First-principles data

[HISS] N on O's site near the interface of amorphous SiO2 on amorphous InGaZnO4, 6.5 Å into the amorphous InGaZnO4 from interface 1, at a site bonded to 1 Ga + 1 In + 1 Zn (remark: one site in one model; a metastable level in HSE06; the glass itself may hold the carrier; includes a wider rearrangement of the stack; not converged with the cell's size; an unsure charge correction; the same calculation in HSE06 missed its lab check): transition level above valence band of amorphous InGaZnO4 (+4/+3) = 3.45 eV, transition level above valence band of amorphous InGaZnO4 (+3/+2) = 2.87 eV
[TASK] V_O complex with 2 N replacing 2 neighboring O, near the a-Al2O3/a-InGaZnO4 interface, 2.0 Å into the amorphous Al2O3 from interface 1 (remark: one site in one model; includes a wider rearrangement of the stack; the same calculation in HSE06 missed its lab check): transition level above valence band of amorphous InGaZnO4 (+1/0) = 2.17 eV
[HISS] V_O–S complex near the a-HfO2/a-InGaZnO4 interface, 0.0 Å into the amorphous HfO2 from interface 1 (remark: one site in one model; a metastable level in HSE06; the passivant doesn't stay bonded at the defect; includes a wider rearrangement of the stack; the same calculation in HSE06 missed its lab check): transition level above valence band of amorphous InGaZnO4 (+5/+4) = 2.09 eV